Computed values

α-cristobalite SiO2(101) slab bearing 4.9 single silanols (≡Si-OH) per square nanometer of surface, band of the Si-O stretch of OH bonded to Si (mixed with the bend of OH bonded to Si; motion of the slab's own bonds; one mode per cell) at the reacting site before the step O-Hf(OMe)3* → O-HfH(OMe)2* + H2C=O (earlier: Hf(OMe)4 monomer binds at O-H and loses OMe as MeOH), 1.6 nm² cell
functional: DFT (PBEsol)
remark: not checked against measurements
infrared intensity (per cell, field normal to the surface): 3.2 km/mol